Computed values

crystal; case; theory; remark; result
unpassivated Si₀.₅Ge₀.₅(100), p(2×2) buckled-dimer reconstruction; "etch step (*Ge)(*GeCl)(*Si)SiCl → the surface without it + SiCl2(g) (SiCl2 leaving, with its neighbour's Cl; once the site has reacted with 1 Cl2), computational cell spanning 1.22 nm² in the surface plane"; rev-vdW-DF2//r2SCAN+rVV10; "r2SCAN+rVV10 missed its lab check on desorption; for the first to leave a perfect terrace; one random arrangement of the alloy"; reaction energy (to the separated products) 3.68 eV
surface reaction CHCCHCHCO_ads → CHCCHCHC_ads + O_ads on single-crystal Ir(100); -; optB88-vdW//rev-vdW-DF2; not checked against measurements; reaction energy (each species adsorbed separately) 0.13 eV
the reaction MoO* → Mo* + O* on Si-terminated Mo3Si(110) precovered with 14.8 Si per nm²; 1.35 nm² cell; optB88-vdW//rev-vdW-DF2; "this method puts whole depositions too far uphill; the surface itself rearranges; an adsorbed state may be short-lived; the layer has a lower arrangement that the search missed"; reaction energy (each species adsorbed separately) -0.85 eV
decomposition of Al(CH₃)* to Al* + CH₃* over Rh(100); -; r2SCAN+rVV10//rev-vdW-DF2; this method puts whole depositions too far uphill; reaction energy (each species adsorbed separately) 0.19 eV